Calculated properties

## Pt8PdAl2 in P-1, neutral Pt vacancy (site 4 of 4), 33-atom cell
HSEsol results
density of states within about 0.4 eV of the Fermi energy: 0.506 states/eV per atom

## TaW2Mo in Immm
PBEsol results
density of states within about 0.4 eV of the Fermi energy: 0.438 states/eV per atom

## Co3PtAl4 in P4/mmm, Si substituting for Al, 1 in 16
r2SCAN results
density of states within about 0.4 eV of the Fermi energy: 0.448 states/eV per atom

## Cr₃Ta₄ in P6/mmm
WC results
density of states within about 0.4 eV of the Fermi energy: 0.860 states/eV per atom

## InCuTe₂ in R3m, neutral Cuᵢ center, 28-site supercell
r2SCAN+D3(BJ) results
density of states within about 0.4 eV of the Fermi energy: 0.185 states/eV per atom

## MoTa₄Se₁₀ in Cm, neutral V_Se center (site 1 of 10), 45-site supercell
rVV10 results
remark: doubtful: it relaxed to a cell whose proportions differ from the given one's by over 8%
density of states within about 0.4 eV of the Fermi energy: 0.504 states/eV per atom

## In₆Pd₅ in C2/m, Ag_Pd center (site 3 of 3), 1 out of 15
HSE06 results
density of states within about 0.4 eV of the Fermi energy: 0.263 states/eV per atom

## CoFeSi in Pnma, Ge_Si center, 1 out of 8
PBEsol results
density of states within about 0.4 eV of the Fermi energy: 1.095 states/eV per atom
DOS spin polarization near EF: -31.35 %
net spin magnetisation per cell: 15.65 Bohr magnetons
largest atomic spin magnetic moment: 1.919 Bohr magnetons

## Ba2Pt2Ga2SnPbGe2 in C2
HSE12s results
density of states within about 0.4 eV of the Fermi energy: 0.308 states/eV per atom
E_mix (ref. BaPtGaSnGe and BaPtGaPbGe, both Aem2): 2.521 meV/atom

## ZrTi2AgN in P4/mmm, neutral N interstitial, 30-atom cell
r2SCAN results
density of states within about 0.4 eV of the Fermi energy: 0.638 states/eV per atom

## Al₂IrHf in Cmcm, Ru_Ir center, 1 out of 8
r2SCAN results
density of states within about 0.4 eV of the Fermi energy: 0.467 states/eV per atom

## ScTiPd2 in P4/mmm
HSE06 results
density of states within about 0.4 eV of the Fermi energy: 0.705 states/eV per atom

## TiZr₄Hf₃N₈ in R-3m
r2SCAN+SOC results
density of states within about 0.4 eV of the Fermi energy: 0.332 states/eV per atom

## ordered Zr₀.₅Ti₀.₅Se₂ in P2/m, Bi_Se center (next to 2 Ti and 1 Zr), 12.5% Bi-doped
r2SCAN+D3(BJ)+SOC results
density of states within about 0.4 eV of the Fermi energy: 0.402 states/eV per atom

## AgAu₄Pt in Cmmm
HSE06 results
density of states within about 0.4 eV of the Fermi energy: 0.231 states/eV per atom

## MoW₃Ge₂Si₆ in C2/m, neutral V_Ge center, 36-site supercell
HSE06 results
density of states within about 0.4 eV of the Fermi energy: 0.250 states/eV per atom